GeSi9C2 (Cm), +3% biaxial strain in the (010) plane
functional: TPSS
density of states within about 0.4 eV of the Fermi level: 0.125 states/eV per atom